First-principles data

formula  method  result
NaCl-type potassium hydride (100) deposited on tetragonal PZT 50/50 (110) [perovskite (100)]  r²SCAN+rVV10 with HSE06 band edges  valence offset (film less substrate) -0.0839 eV
SrBi2O4 bilayer  r²SCAN+rVV10  work of separation 0.353 J/m²; shear stiffness 18.7 GPa/nm; gap between the layers' outermost nuclei 2.88 Å